Compound  Symmetry  System  Method  Remark  Lowest plasmon energy (best-conducting or mean polarization) [eV]
Li7Lu2Ir3  P4/mmm  wavelength: 633, thickness: 10  PBEsol, for the best-conducting or the mean polarisation  above a zero of ε1 at 4.28 eV that is too damped to count  11.04
Ta2Se  P4/nmm  -  r²SCAN+rVV10, for the best-conducting or the mean polarisation  above a zero of ε1 at 0.88 eV that is too damped to count  22.16
YTe7  Pm-3m  wavelength: 532, thickness: 10  PBE, for the best-conducting or the mean polarisation  -  5.76
CaAuCd  Pnma  -  r²SCAN, for the best-conducting or the mean polarisation  -  8.10